{"formula": "TaMoNi14", "sg": "P4/mmm", "xc": "r²SCAN", "magnetic moment [μB per atom]": 0.25}
{"formula": "Hf3NbZn8", "sg": "P3m1", "xc": "r²SCAN", "average Bader volume of Hf [Å³]": 16.3, "average Bader volume of Nb [Å³]": 18.2, "average Bader volume of Zn [Å³]": 15.3}
{"formula": "Ba3Ni2Al2", "sg": "Pbcm", "xc": "r²SCAN", "Drude plasma frequency [eV]": 1.48, "rms electron group velocity at EF [×10⁵ m/s]": 1.80, "ρ0λ product [×10⁻¹⁶ Ω m²]": 44.6, "smallest intraband plasma frequency [eV]": 1.35, "highest plasma frequency ωp in any direction [eV]": 1.55, "electrical resistivity times electron mean free path (ρ·λ) for transport along the best axis [×10⁻¹⁶ Ω m²]": 42.3}
{"formula": "Ca4GdO(BO3)3", "sg": "Cm", "xc": "r²SCAN shifted to the HSE06 gap", "photon energy hν at the 1 per micron onset of direct absorption [eV]": 6.36, "theoretical onset–gap separation (E_onset − E_gap) [eV]": 0.17, "photon energy hν at the 10 per micron onset of direct absorption [eV]": 7.55, "absorption coefficient at 589 nm from direct transitions [per μm]": 0.00, "ideal solar cell efficiency η (thickness L = 0.5 μm, direct absorption) [%]": 0.0}
{"formula": "Cu5Zn", "sg": "C2/m", "xc": "r²SCAN", "ε′(633 nm)": -13, "Im(ε) at 633 nm": 4.9}
{"formula": "C5H4CdN2O5", "sg": "P2_1/c", "xc": "r²SCAN+rVV10", "hole effective mass mh* at 3° from [100] [mₑ]": 1.6, "hole effective mass along the b axis [mₑ]": 16, "mh* (3° from c*) [mₑ]": 39}
{"formula": "Fe3Rh4In", "sg": "P4/mmm", "xc": "r²SCAN", "Fermi-level DOS projected onto Fe 3d orbitals (per eV per Fe atom)": 0.98, "Fermi-level DOS projected onto Rh 4d orbitals (per eV per Rh atom)": 0.38, "Fermi-level DOS projected onto In 5s orbitals (per eV per In atom)": 0.027, "Fermi-level DOS projected onto In 5p orbitals (per eV per In atom)": 0.19}
{"formula": "Sc2HfGa5", "sg": "I4mm", "xc": "r²SCAN", "rigidity modulus [GPa]": 37.5, "Young's modulus [GPa]": 99.4, "Poisson's ratio": 0.33, "calculated density [g/cm3]": 7.17, "inverse volume compressibility [GPa]": 95.7, "Ranganathan–Ostoja-Starzewski anisotropy index": 0.41}
{"formula": "La5YIn6", "sg": "Immm", "xc": "r²SCAN", "5s orbital population per In atom (occupied states)": 1.2, "mean energy of the filled indium 5s states measured from the Fermi level [eV]": -5.44, "5p orbital population per In atom (occupied states)": 2.0, "mean energy of the filled indium 5p states measured from the Fermi level [eV]": -1.59}
{"formula": "CaYCu4Si4", "sg": "P4/mmm", "xc": "r²SCAN", "average net Bader charge per Ca atom [e]": 1.37, "average net Bader charge per Y atom [e]": 1.71, "average net Bader charge per Cu atom [e]": -0.30, "average net Bader charge per Si atom [e]": -0.47}
{"formula": "DyMnB4", "sg": "Pbam", "xc": "r²SCAN", "volume per atom [Å³/atom]": 9.7}
{"formula": "Sr4MgFe3O12", "sg": "Im-3m", "xc": "r²SCAN+U", "bulk elastic modulus [GPa]": 141}
{"formula": "Ca4AuSn3", "sg": "P4/mmm", "xc": "r²SCAN", "CIELAB lightness L*": 83, "CIE a*": 0.00, "b*": 20, "C*": 20}
{"formula": "La2Rh3AgSn4", "sg": "P-4m2", "xc": "r²SCAN", "reflectivity at 450 nm [%]": 38, "reflectivity at 550 nm [%]": 48, "reflectivity at 633 nm [%]": 47, "reflectivity at 650 nm [%]": 48}
{"formula": "Li3NpN3", "sg": "Pm-3m", "xc": "r²SCAN", "6d orbital population per Np atom (occupied states)": 2.1, "VBM-referenced center of mass of the occupied Np 6d partial DOS [eV]": -3.59, "5f orbital population per Np atom (occupied states)": 3.9, "VBM-referenced center of mass of the occupied Np 5f partial DOS [eV]": -1.40, "2p orbital population per N atom (occupied states)": 4.0, "VBM-referenced center of mass of the occupied N 2p partial DOS [eV]": -2.44}
{"formula": "Cs3Sr2US6", "sg": "C2/m", "xc": "r²SCAN+rVV10", "volume per atom [Å³/atom]": 31.2}
{"formula": "Au3Sb2F18", "sg": "P2_1/c", "xc": "HSE", "theoretical band gap [eV]": 2.69}
{"formula": "CuIn2PuO8", "sg": "P-1", "xc": "r²SCAN+U", "electric field gradient (EFG) Vzz at copper nuclei [×10²¹ V/m²]": -15.3, "asymmetry parameter of the electric field gradient at Cu": 0.18, "modulus of the copper nuclear quadrupole coupling e²Qq/h [MHz]": 81.3, "highest-frequency Cu NQR line [MHz]": 40.8, "electric field gradient (EFG) Vzz at indium nuclei [×10²¹ V/m²]": -7.30, "asymmetry parameter of the electric field gradient at In": 0.95}
{"formula": "BaCa2Se3", "sg": "P-3m1", "xc": "r²SCAN+rVV10", "rigidity modulus [GPa]": 30.5, "Young's modulus [GPa]": 75.6, "Poisson's ratio": 0.24, "calculated density [g/cm3]": 4.34, "inverse volume compressibility [GPa]": 48.4, "Ranganathan–Ostoja-Starzewski anisotropy index": 0.58}
{"formula": "SrB2TeO6", "sg": "R-3", "xc": "r²SCAN", "rigidity modulus [GPa]": 40.3, "Young's modulus [GPa]": 107, "Poisson's ratio": 0.33, "calculated density [g/cm3]": 4.33, "inverse volume compressibility [GPa]": 101, "Ranganathan–Ostoja-Starzewski anisotropy index": 1.7}
{"formula": "Ca3InP3", "sg": "Pnma", "xc": "r²SCAN", "DOS effective mass md* of the conduction band [mₑ]": 0.56, "effective density of states for electrons at T = 300 K [cm^-3]": 1.1e+19, "energy of the next conduction band above the lowest one [eV]": 0.00, "valence-band hole effective mass [mₑ]": 0.57, "DOS effective mass m*_DOS (holes) [mₑ]": 0.73, "valence band effective density of states Nv at 300 K [cm^-3]": 1.6e+19}
{"formula": "Au8AlGe2", "sg": "Immm", "xc": "r²SCAN", "CIELAB lightness L*": 87, "CIE a*": -1, "b*": 3, "C*": 3}
{"formula": "Zn3Al2S6", "sg": "R3", "xc": "HSE", "theoretical band gap [eV]": 3.77}
{"formula": "SrIr3", "sg": "R-3m", "xc": "r²SCAN", "CIELAB lightness L*": 84, "CIE a*": 0.00, "b*": 4, "C*": 4}
{"formula": "C21H15FO2S", "sg": "P21", "xc": "r²SCAN+rVV10", "3p orbital population per S atom (occupied states)": 2.8, "VBM-referenced center of mass of the occupied S 3p partial DOS [eV]": -5.12, "2p orbital population per F atom (occupied states)": 5.3, "VBM-referenced center of mass of the occupied F 2p partial DOS [eV]": -6.41}
{"formula": "IrIn6Bi2", "sg": "Amm2", "xc": "r²SCAN+rVV10", "interband part of Im ε(ω) at a photon energy of 3 eV": 16, "interband part of Im ε(ω) at a photon energy of 5 eV": 5.1}
{"formula": "CdNpVO6", "sg": "C2/c", "xc": "r²SCAN+U", "magnetic moment [μB per atom]": 0.00}
{"formula": "Sc6RuSn2", "sg": "P-62m", "case": "99Ru Mössbauer spectrum", "xc": "r²SCAN", "chemical isomer shift of Ru relative to ruthenium metal [mm/s]": 0.29, "ruthenium nuclear quadrupole coupling e²Qq [mm/s]": 0.64, "electric field gradient (EFG) Vzz at ruthenium nuclei [×10²¹ V/m²]": 8.24, "asymmetry parameter of the electric field gradient at Ru": 0.00}
{"formula": "Li7Ge2", "sg": "Cmmm", "xc": "r²SCAN", "N(EF) [per eV per atom]": 0.11}
{"formula": "AuGaS2", "sg": "Pc", "xc": "r²SCAN", "VBM-referenced center of mass of the occupied S 3p partial DOS [eV]": -3.68}
{"formula": "ordered La3GeTe1.5Se0.5", "sg": "C2/m", "xc": "r²SCAN+rVV10", "average Bader volume of La [Å³]": 24.3, "average Bader volume of Ge [Å³]": 37.3, "average Bader volume of Te [Å³]": 42.8, "average Bader volume of Se [Å³]": 34.7}
{"formula": "LaScPd5Si2", "sg": "P4/mmm", "xc": "r²SCAN", "stiffness matrix element C11 [GPa]": 172, "stiffness matrix element C12 [GPa]": 106, "stiffness matrix element C13 [GPa]": 109, "stiffness matrix element C33 [GPa]": 193, "stiffness matrix element C44 [GPa]": 49.9, "stiffness matrix element C66 [GPa]": 42.2}